Calculated properties

Task: estimate the r2SCAN meta-GGA result for WMoS4 (Cmm2) (remark: signs depend on the cell's orientation).
Answer: second-harmonic coefficient (d31) 14.4 pm/V, second-harmonic coefficient (d33) -9.51 pm/V and second-harmonic coefficient (d32) -1.80 pm/V

Q: What does r2SCAN meta-GGA give for TiSb(PO₄)₃ (R3c, #161) (remark: signs depend on the cell's orientation)?
A: The second-harmonic coefficient (d33) is 2.78 pm/V, the second-harmonic coefficient (d22) is -1.76 pm/V and the second-harmonic coefficient (d31) is -1.25 pm/V.

Q: What does r2SCAN meta-GGA give for IrSbTe (P213) (remark: signs depend on the cell's orientation)?
A: The second-harmonic coefficient (d14) is -33.3 pm/V.

Task: estimate the r2SCAN meta-GGA result for CdBe4Te5 (I-4m2) (remark: signs depend on the cell's orientation).
Answer: second-harmonic coefficient (d31) -15.2 pm/V

Task: estimate the r2SCAN meta-GGA result for BaB₅O₇F₃ (Cmc2₁, #36) (remark: signs depend on the cell's orientation).
Answer: second-harmonic coefficient (d31) -1.15 pm/V, second-harmonic coefficient (d33) 0.95 pm/V and second-harmonic coefficient (d32) 0.42 pm/V

Task: estimate the r2SCAN meta-GGA result for BaAg₂SiSe₃S (P1, #1) (remark: signs depend on the cell's orientation).
Answer: second-harmonic coefficient (d11) 11.1 pm/V, second-harmonic coefficient (d22) 7.31 pm/V, second-harmonic coefficient (d23) -6.37 pm/V, second-harmonic coefficient (d12) -3.27 pm/V, second-harmonic coefficient (d31) 3.23 pm/V and second-harmonic coefficient (d13) -2.58 pm/V

Q: What does r2SCAN meta-GGA give for quartz-type GaPO₄ (remark: signs depend on the cell's orientation)?
A: The second-harmonic coefficient (d11) is 0.94 pm/V.

Task: estimate the r2SCAN meta-GGA result for MgAl₂GeN₄ (I4̄2m, #121) (remark: signs depend on the cell's orientation).
Answer: second-harmonic coefficient (d14) -1.68 pm/V

Q: What does r2SCAN meta-GGA give for BaCa₂Y₆O₁₂ (P6̄, #174) (remark: signs depend on the cell's orientation)?
A: The second-harmonic coefficient (d11) is 0.21 pm/V and the second-harmonic coefficient (d22) is -0.09 pm/V.

Q: What does r2SCAN meta-GGA give for AlNb3(AsO4)6 (R3) (remark: signs depend on the cell's orientation)?
A: The second-harmonic coefficient (d33) is -1.99 pm/V, the second-harmonic coefficient (d11) is -1.04 pm/V, the second-harmonic coefficient (d22) is 0.58 pm/V and the second-harmonic coefficient (d31) is 0.31 pm/V.

Task: estimate the r2SCAN meta-GGA result for YBiTe₃ (R3m, #160) (remark: signs depend on the cell's orientation).
Answer: second-harmonic coefficient (d33) -229 pm/V, second-harmonic coefficient (d22) 204 pm/V and second-harmonic coefficient (d31) 104 pm/V

Q: What does r2SCAN meta-GGA give for wurtzite AlSb (P63mc) (remark: signs depend on the cell's orientation)?
A: The second-harmonic coefficient (d33) is 72.5 pm/V and the second-harmonic coefficient (d31) is -22.5 pm/V.